First-principles data

## Cd2Zn3S2Te3 in R3m, No. 160, biaxial ε∥ = +2%, (0001) plane
HSE results
volume: 28.3 Å³ per atom

## AsS in C2/c
r2SCAN+D3(BJ) results
formation energy: -0.20 eV per atom
expt.: formation enthalpy = -31 kJ/mol, or -0.161 eV/atom (β, 298.15 K)

## CsNaCd2Sb2 in P-3m1, No. 164, uniaxial strain ε = -1.5% along [1-100]
GGA-PBEsol results
volume: 31.3 Å³ per atom

## HgGa4As4S in R3m, No. 160
PET-OMat-S (machine-learned potential) results
shear modulus (Hill average): 32.73 GPa
Young's modulus (Hill average): 82.25 GPa
elastic constant C11: 102.3 GPa
elastic constant C12: 32.10 GPa
elastic constant C13: 29.33 GPa
elastic constant C33: 121.8 GPa